adlayer of NH<sub>2</sub> on the Si termination of NbSi<sub>2</sub>(10-12), in-plane cell area 1.53 nm² by optB88-vdW//rev-vdW-DF2 (remark: not checked against measurements; the surface itself rearranges; may be far too high, as forms that rebuild the surface were set aside) -> E<sub>f</sub> per adsorbate at 15.6 nm⁻² (average, referenced to NH<sub>3</sub>(g) and H<sub>2</sub>(g)) -0.23 eV
the reaction Ru(C6H6)(chd)* → Ru(C6H6)* + chd* on Ru(0001) precovered with 1.3 chd per nm², 1.59 nm² cell, chd: 1,3-cyclohexadiene by rev-vdW-DF2 (remark: this method missed its lab check on clean surfaces' barriers; the search may have missed a lower arrangement of the layer; only an estimate, as no saddle converged) -> E<sub>TS</sub> − E<sub>IS</sub>, with the adsorbed reactant as initial state 3.47 eV, saddle-point energy with respect to the gaseous reactant 2.24 eV
the gas-phase dissociative electron attachment e⁻ + GeEtCl → GeCl + C2H5⁻ by CCSD(T)//ωB97X-D3(BJ) (remark: not checked against measurements) -> thermochemical threshold at 0 K 2.80 eV
ZnGaInO<sub>4</sub> in P2/m, #10, H<sub>i</sub>–O<sub>i</sub> center, Ga and Zn ordered in rows, charge 0, spin 1/2, about C1 symmetry, nucleus: O with 1 Ga at 1.82 Å and 2 Zn at 2.05 to 2.20 Å, with the most spin by PBEsol on HSE06 geometries (remark: this charge is never the stable one) -> ¹⁷O isotropic hyperfine coupling constant -23.0 MHz, ¹⁷O anisotropic HFCC A<sub>aniso</sub> (A∥ = A<sub>iso</sub> + 2A_aniso) -81.7 MHz, ¹⁷O quadrupole coupling constant -6.81 MHz, spin-up minus spin-down electron count in the atom's Voronoi cell 0.510 electrons
amorphous In-Ga-Zn oxide (In:Ga:Zn = 1:3:2), In atom (bonded to 5 O; 2.88 Å from the defect) at interstitial H (charge -1; as a hydroxyl; nearest metals Ga at 2.4 Å, Ga at 2.5 Å, Zn at 2.6 Å, Zn at 2.7 Å and In at 2.8 Å) by HSE06 on r2SCAN geometries (remark: such values missed their lab check, which had only other elements; a learned potential made the glass; metals trap two of the electrons, and in HSE06 such forms are almost never as stable as charge +1) -> ¹¹⁵In quadrupole coupling C_Q (eQV_zz/h) 88 MHz
Ti_In-H complex near the a-HfO<sub>2</sub>/a-In<sub>2</sub>O<sub>3</sub> interface, within non-crystalline In<sub>2</sub>O<sub>3</sub>, 3.0 Å from interface no. 1 by HISS (remark: one site in one model; shallow levels aren't counted) -> lowest-formation-energy charge state with the Fermi level at the valence band edge of amorphous In<sub>2</sub>O<sub>3</sub> 4 e, q(E<sub>F</sub> = E<sub>CBM</sub>), a-In<sub>2</sub>O<sub>3</sub> 2 e
gas-phase dissociative electron attachment e⁻ + Y(tBu)Cl2 → YCl2⁻ + tBu by PBE0-D3(BJ)//ωB97X-D3(BJ) (remark: not checked against measurements) -> thermochemical threshold at 0 K 1.03 eV
amorphous SiO<sub>2</sub> surface with 4.1 OH groups per nm², band of the bend of OH bonded to Si (mixed with the Si-O stretch of OH bonded to Si; motion of the slab's own bonds; the highest in wavenumber of 4 such; one mode per cell) at the reacting site after the step O-H* + O-MoCl4* → (O)2MoCl3* + HCl (earlier: MoCl5 binds at O-H and loses Cl as HCl), in-plane cell area of 1.5 nm² by rev-vdW-DF2 (remark: such values missed their lab check in r2SCAN+rVV10; one small patch, and a learned potential made the glass; the product may have lower forms) -> harmonic frequency ω 1042 cm^-1
Si-N bond scission by aqueous HF in Si(NH<sub>2</sub>)<sub>3</sub>-N(SiH<sub>3</sub>)<sub>2</sub> (a model cluster for Si3N4), associative pathway, 3 additional explicit waters, etchant concentration 1 mol/L by r2SCAN-D4/SMD//B3LYP-D4 (remark: this method missed its lab check) -> free energy of the pre-reaction complex with respect to the isolated reactants at 25 °C -0.8 kJ/mol, relative Gibbs energy of TS1 (Si-F formation, 25 °C, separated reactants taken as zero) 10.9 kJ/mol, Gibbs energy change from the separated reactants to the first intermediate (adduct) at 25 °C -41.3 kJ/mol, ΔG(TS2, 2 H transfers) vs. separated reactants at 25 °C -10.1 kJ/mol, Gibbs free energy change from the separated reactants to the second intermediate, an adduct, at 25 °C -12.2 kJ/mol, Gibbs energy ΔG of transition state 3 (silicon–oxygen bond formation) at 25 °C with respect to the reactants at infinite separation 10.9 kJ/mol
AlMe2Cl adsorbed on hydroxylated monoclinic HfO2(001), with 7.6 bridging OH per nm², undissociated, 0.95 molecules/nm² by ωB97M-V//r2SCAN+rVV10 (remark: not checked against measurements) -> energy of adsorption from one-half of an isolated [(CH3)2AlCl]2 molecule -1.64 eV
bare (110) face of molybdenum, MoOCl4 adsorbed on a full inhibitor layer of (dimethylamino)trimethylsilane (bound by SiMe3(NMe2) → SiC5H14N* + ½ H2; 2.0 per nm²), A = 1.54 nm² per cell by transition-state theory on r2SCAN+rVV10 (remark: not checked against measurements; the inhibitors move aside, over an unknown barrier; with estimated vibrations) -> E<sub>a</sub>(molecular desorption, 400 °C) in the Arrhenius rate law 3.32 eV, log10 of the prefactor of molecular desorption in s⁻¹ at 400 °C 17.6, log10 of the first-order rate constant for molecular desorption in s⁻¹ at 250 °C -14.4, log10 of the first-order rate constant for molecular desorption in s⁻¹ at 400 °C -7.3, log10 of the first-order rate constant for molecular desorption in s⁻¹ at 550 °C -2.8
α-Ga2O3 in R-3c, C on O's site, charge +4, C relaxed off the site, like an interstitial beside a vacancy, no free-carrier scattering, 1e20 defects/cm³, averaged over directions by PBEsol (partly with r2SCAN force constants) + T-matrix and Boltzmann transport (remark: the same calculation in r2SCAN missed its lab check on dopants that give free carriers; the defect's scattering is probably a little low) -> lattice thermal conductivity κ<sub>L</sub> at 300 K including only the force-constant perturbation of the defect 9.09 W/m·K
a-In–Ga–Zn–O with cation ratio In:Ga:Zn = 3:1:2, O atom (bonded to 2 In and 1 Ga; to 2 In, 1 Ga and 1 Zn without the defect; 3.02 Å from the defect) at an O vacancy (charge +2; the missing O was bonded to 3 In and 1 Zn; nearest metals In at 2.4 Å, In at 2.4 Å, In at 2.4 Å, Zn at 2.9 Å and In at 3.2 Å) by r2SCAN (remark: not checked against measurements; a learned potential made the glass; without the cell's charged background, about 0.2 eV higher per unit of positive charge; with the core hole its sign may differ) -> initial-state ΔBE(O 1s) vs. the O mean in the defect-free film -0.30 eV, change in the atom's initial-state O 1s binding energy on introducing the defect -0.33 eV
bare TiN(100) surface, MoOF4 adsorbed on a full inhibitor layer of acetic acid (bound by AcOH → C2H3O2* + ½ H2; 5.6 per nm²), A = 1.78 nm², P = 10 Pa by transition-state theory on optB88-vdW//r2SCAN+rVV10 (remark: not checked against measurements; each molecule is taken to wait as the bound ion; its electronic state is in doubt; the adsorbed precursor is ionized, so this holds only at about one per cell; with estimated vibrations) -> base-10 logarithm of the equilibrium fractional coverage of the intact adsorbate at 400 °C, without reactions -3.3
(CH₃)₂NNH₂(a) → CH₃N(CH₂)NH₂(a) + H(a) on the W(110) facet by RPBE//rev-vdW-DF2 -> E<sub>TS</sub> − E<sub>IS</sub>, with the adsorbed reactant as initial state 0.59 eV, saddle-point energy with respect to the gaseous reactant -0.12 eV
Cd atom inserted into amorphous InGaZnO<sub>4</sub>, charge: +2, configurational average over supercells by r2SCAN (remark: a learned potential made the glass) -> Bader atomic charge of Cd at the migration starting point 1.29 e, net spin moment at the initial site of the migration path 0 Bohr magnetons, distance between Cd and the closest neighboring atom in the initial configuration for migration 2.18 Å, strain energy of the glass in the initial state of migration 2.15 eV
SiC in P6<sub>3</sub>mc, #186, shear displacement of 1/3[1-100] across the (0001) slip plane, polytype 6H, slip plane belonging to the glide set, 2% equibiaxial in-plane compression (strain) by r2SCAN (remark: not checked against measurements) -> γ<sub>us</sub> (normal relaxation only) 3434 mJ/m², position of the unstable stacking fault as a fraction of the slip vector (normal relaxation only) 0.5, ideal shear strength (atoms relaxed only normal to the slip plane) 63.01 GPa, generalized stacking fault energy (GSFE) at the end of the slip path, relaxed only normal to the fault plane 2.5 mJ/m²
gas-phase dissociative electron attachment e⁻ + SiH2Ph → SiHPh + H⁻ by ωB97M-V//ωB97X-D3(BJ) (remark: not checked against measurements) -> thermochemical threshold at 0 K 1.91 eV
splitting of surface-bound HI into adsorbed hydrogen and iodine atoms on Co(0001) by harmonic transition-state theory on RPBE//rev-vdW-DF2 (remark: no saddle was found on the path) -> log10 of the forward rate constant in s⁻¹ at 200 °C 13.0, log10 of the forward rate constant in s⁻¹ at 300 °C 13.1, log10 of the forward rate constant in s⁻¹ at 400 °C 13.1, log10(k<sub>rev</sub>/s⁻¹) at 300 °C, per site at unit coverages -3.5, log10 of the reactive sticking coefficient at 300 °C -2.5
gas-phase reaction HfCp2Cl2 + SiH(NH2)3 → HfHCp2Cl + SiCl(NH2)3, second reactant: a molecular model of a hydride on nitride; surface modeled: silicon nitride by PW6B95-D3(BJ)//ωB97X-D3(BJ) (remark: not checked against measurements) -> activation enthalpy at 298 K relative to the separated reactants on the singlet surface 71.2 kJ/mol
indium gallium oxide (amorphous, 1 In per 1 Ga), 36 In atoms, pristine, quenched model 4 by HSE06 on r2SCAN geometries (remark: such values missed their lab check, which had only other elements; a learned potential made the glass) -> mean absolute ¹¹⁵In quadrupolar coupling constant C_Q over all sites 228 MHz, magnitude of the ¹¹⁵In quadrupole coupling constant C_Q averaged over the 16 atoms with 5 O nearest neighbors 238 MHz, magnitude of the ¹¹⁵In quadrupole coupling constant C_Q averaged over the 15 atoms with 6 O nearest neighbors 215 MHz, magnitude of the ¹¹⁵In quadrupole coupling constant C_Q averaged over the 3 atoms with 7 O nearest neighbors 169 MHz
NiTaGe in Pnma, #62, after r2SCAN structural relaxation, unit cell with b < a < c by LAK -> (ρ₀λ)_a, constant mean free path 14.0 ×10⁻¹⁶ Ω m², product of bulk resistivity and electron mean free path for current along b, with constant mean free path 22.7 ×10⁻¹⁶ Ω m², ρλ along the c axis at constant λ 24.4 ×10⁻¹⁶ Ω m², ρ×λ figure of merit (constant mean free path, from the isotropic average of the conductivity tensor) 19.2 ×10⁻¹⁶ Ω m²
gas-phase reaction ZnH(OtBu) → ZnH + OtBu by PBE0-D3(BJ) -> r(Zn-O), leaving ligand, reactant geometry 1.764 Å, cumulative Wiberg-Mayer bond order of the leaving ligand to the remaining fragment 0.38, compliance-based force constant of the bond that breaks 342 N/m, Bader charge of the leaving ligand in the reactant -0.64 e, electronic dissociation energy to unrelaxed fragments 375 kJ/mol
interstitial O in amorphous Ga-Zn oxide (Ga:Zn = 1:2), at a site where it rests at charge 0 as a peroxide ion, with O bonded to Ga at 1.90 Å, Zn at 2.08 Å, and O bonded to Zn at 1.92 Å, Zn at 1.98 Å by HSE06 (relaxed in HSE06) (remark: a learned potential made the glass; not checked against measurements, and a related check on crystals missed; one site in one model; a lower form of another sort isn't counted) -> (0/-1) thermodynamic transition level below the conduction band edge 0.53 eV, (-1/-2) thermodynamic transition level below the conduction band edge 1.61 eV, (0/-1) thermodynamic transition level above the valence band edge 2.06 eV, (-1/-2) thermodynamic transition level above the valence band edge 0.98 eV
AlH(CH<sub>3</sub>)F* ⟶ AlH(CH<sub>3</sub>)* + F* at the Al-terminated (110) facet of γ-phase TiAl by harmonic transition-state theory on optB88-vdW//rev-vdW-DF2 (remark: the same calculation in rev-vdW-DF2 missed its lab check on barriers) -> log10 of the forward rate constant in s⁻¹ at 200 °C 7.8, log10 of the forward rate constant in s⁻¹ at 300 °C 8.7, log10 of the forward rate constant in s⁻¹ at 400 °C 9.3, log10(k<sub>rev</sub>/s⁻¹) at 300 °C, per site at unit coverages 11.7, log10 of the reactive sticking coefficient at 300 °C 0.0
the gas-phase reaction MoF5 + NH3 → MoF4(NH2) + HF by r2SCAN-D4//PBE0-D3(BJ) (remark: not checked against measurements) -> heat of reaction at 298 K (ΔH, negative if exothermic) -13.8 kJ/mol
clean W-terminated WC(0001) surface with an adsorbed Ru_3 cluster, lowest-energy geometry found, no chemical reaction with the support by PBEsol (remark: the same calculation in r2SCAN+rVV10 missed its lab check) -> −E<sub>form</sub> per atom of the adsorbed cluster, relative to isolated adatoms (positive = stable) 0.22 eV, energy required to detach a single atom from the cluster onto the bare surface as an isolated adatom 0.45 eV, excess energy per atom relative to the bulk metal 0.52 eV, average energy per atom needed to remove all atoms of the cluster from the surface to vacuum as free atoms 7.24 eV
M-phase (P21/c) ZrO<sub>2</sub> (011) film with 10 layers of metal ions and vacuum on both sides, clean surface by r2SCAN+rVV10 (remark: not checked against measurements; the k-mesh can miss a band edge) -> average ionization potential of the two surfaces 6.29 eV, EA (average of both surfaces) 2.11 eV, calculated VBM–CBM gap (counting any surface states) 4.18 eV
gas-phase dissociative electron attachment e⁻ + ZrCl3(Me-amd) → ZrCl3⁻ + Me-amd, Me-amd: N,N'-dimethylacetamidinato by B2GP-PLYP-D3(BJ)//ωB97X-D3(BJ) (remark: not checked against measurements; a ground state's spin is unsure; spin-contaminated) -> thermochemical threshold at 0 K 3.71 eV
Mo(NH<sub>2</sub>)F<sub>4</sub>* → Mo(NH)F<sub>4</sub>* + H* on the Mo/N-terminated β-Mo<sub>2</sub>N(001) surface by RPBE//rev-vdW-DF2 (remark: this method puts whole depositions too far uphill) -> energy change of the surface reaction, each species adsorbed on its own 0.08 eV
H<sub>2</sub>* dissociation to 2 H* on CH<sub>2</sub>CHCH<sub>2</sub>/Rh(111) at a coverage of 3.0 CH<sub>2</sub>CHCH<sub>2</sub>/nm², in-plane cell area 1.01 nm² by harmonic transition-state theory on rev-vdW-DF2 (remark: this method missed its lab check on clean surfaces' barriers; an adsorbed state may be short-lived; it may split as it lands) -> log10 of the forward rate constant in s⁻¹ at 200 °C 13.0, log10 of the forward rate constant in s⁻¹ at 300 °C 13.0, log10 of the forward rate constant in s⁻¹ at 400 °C 12.9
gas-phase protolysis RuCp2 + CH3OH → Ru(CH3O)Cp + CpH by transition-state theory with Eckart tunneling on r2SCAN-D4//ωB97X-D3(BJ) (remark: the same calculation in ωB97M-V missed its lab check on rates) -> log₁₀[k<sub>∞</sub>(100 °C)/(cm³ molec⁻¹ s⁻¹)] -39.3, log₁₀[k<sub>∞</sub>(200 °C)/(cm³ molec⁻¹ s⁻¹)] -32.4, log₁₀[k<sub>∞</sub>(300 °C)/(cm³ molec⁻¹ s⁻¹)] -28.4, log₁₀[k<sub>∞</sub>(400 °C)/(cm³ molec⁻¹ s⁻¹)] -26.0